Compound & Symmetry & System & Functional & Remark & Result \\
\hline
hexagonal N$_{4}$Nb$_{2}$TaV & P-6m2, hexagonal & neutral Ta-on-vanadium antisite defect (Ta$_\text{V}$), periodic cell with 32 atoms & vdW-DF3-opt2 & - & N(E) within ~0.4 eV of E$_{F}$ 0.160 states/eV per atom \\
orthorhombic ordered Hg$_{0.25}$Zn$_{0.25}$Cd$_{0.5}$S & Amm2, orthorhombic & - & GGA-PBEsol & - & electron effective mass m* 0.08 m_e \\
trigonal AgAl$_{3}$Au$_{2}$Sc$_{3}$ & P31c, trigonal & - & HISS & doubtful & mixing energy relative to ScAuAl and ScAgAl in the P-62c structure -2.824 meV atom⁻¹ \\
Ir3Ge7-type Mo$_{3}$Sb$_{7}$ & - & W incorporated on the Mo sublattice (W$_\text{Mo}$), with 16.7% tungsten & TPSS & - & N(E) within ~0.4 eV of E$_{F}$ 0.613 states/eV per atom \\
TiWNiCu & P4mm & Fe substituting for Cu, 1 in 8 & r2SCAN+rVV10 & doubtful & total magnetization of the cell 7.142 μB \\
rhombohedral CaCrF$_{6}$ & R-3, rhombohedral & neutral Ca vacancy (V$_\text{Ca}$), 32-atom supercell, referenced to the pure elements & GGA-PBEsol & - & defect formation enthalpy ΔH$_{f}$ 9.46 eV \\
Y5Sc4In4 & I4/m & - & HSE06 hybrid DFT & doubtful: it includes the strain energy of another functional's geometry & enthalpy of formation -0.44 eV/atom \\
SrRuCoO6 & P312 & neutral H interstitial, 27-atom cell & r2SCAN meta-GGA & - & displacement d$_{max}$ of the most displaced host atom 0.210 Å \\
rhombohedral Fe$_{17}$H$_{3}$Th$_{2}$ & R-3m, rhombohedral & Ta incorporated on the Th sublattice (Ta$_\text{Th}$), 1 of 4 replaced & GGA-PBEsol & doubtful & N(E) within ~0.4 eV of E$_{F}$ 1.214 states/eV per atom; electron spin polarization in an energy window around E$_{F}$ 4.65 %; total magnetization of the cell 39.79 μB; highest spin magnetic moment among all atomic sites 2.165 μB \\
triclinic ordered Mg$_{0.25}$Hg$_{0.25}$Zn$_{0.5}$Te$_{0.5}$Se$_{0.5}$ & P1, triclinic & - & GGA-PBEsol & - & Voigt–Reuss–Hill shear modulus 18.66 GPa; E$_{VRH}$ 49.72 GPa; highest Γ-point phonon frequency of the simulation cell 280.1 cm-1; mixing energy relative to MgHgZn$_{2}$Te$_{4}$ and MgHgZn$_{2}$Se$_{4}$ in the I-4 structure 8.198 meV atom⁻¹; isotropic Poisson ratio (VRH) 0.333; longitudinal wave speed c$_{L}$ in a polycrystal 3.586 km/s \\
(100) tetragonal CdK$_{2}$S$_{4}$Sn surface & I-42m, tetragonal & 15.4 Å slab & HSE06 hybrid DFT & - & E$_{vac}$ − E$_{VBM}$ 6.74 eV \\
SnGe5Si2 & Amm2 & neutral Ge vacancy (site 3 of 4), 32-atom cell, from the pure elements & GGA-PBEsol & doubtful: a label or description may not fit the structure that was computed & defect formation enthalpy ΔH$_{f}$ 1.22 eV \\